transition-state theory on r2SCAN+rVV10 predicts that the etch step (*O)SiF3 + H(g) → *O• + SiHF3(g) (H• breaking the last Si-O back bond, from the Si side; once the site has reacted with 1 HF) on α-quartz SiO2(0001) surface with 9.7 geminal OH groups per nm² (periodic slab with a lateral area of 1.44 nm²) (remark: this method missed its lab check on barriers; a lower path may exist; semilocal DFT tends to lower or remove radicals' barriers; the products lie above the transition state) has a log10 of the rate of crossing the barrier in s⁻¹ (from the gas at 1 Torr, per free site, 25 °C) of -25.9, a log10 of the rate of crossing the barrier in s⁻¹ (from the gas at 1 Torr, per free site, 250 °C) of -12.6 and a log10 of the rate of crossing the barrier in s⁻¹ (from the gas at 1 Torr, per free site, 600 °C) of -5.6. transition-state theory on HSE06-D3(BJ)//r2SCAN+rVV10 with a ωB97M-V cluster correction predicts that the etch step Cl2(g) → Cl (on its neighbour Ge) + Cl (on the site's own Ge), with the surface's Ge-Ge (the named bond) parted (the first reaction of Cl2 near the Ge-Ge back bond of (*Ge)2GeF2; once the site has reacted with 1 F2) on Ge(111) with one F on each top Ge atom (lateral cell area of 1.25 nm²) (remark: r2SCAN+rVV10 missed its lab check on barriers; an adsorbed atom starts beneath the surface; another bond may react more easily) has a log10 of the rate of crossing the barrier in s⁻¹ (from the gas at 1 Torr, per free site, 25 °C) of -20.4, a log10 of the rate of crossing the barrier in s⁻¹ (from the gas at 1 Torr, per free site, 250 °C) of -10.6, a log10 of the rate of crossing the barrier in s⁻¹ (from the gas at 1 Torr, per free site, 600 °C) of -5.2, a log10 of the rate constant of crossing the barrier in s⁻¹ (from the adsorbed state, 25 °C) of -13.5 and a log10 of the rate constant of crossing the barrier in s⁻¹ (from the adsorbed state, 250 °C) of -2.5.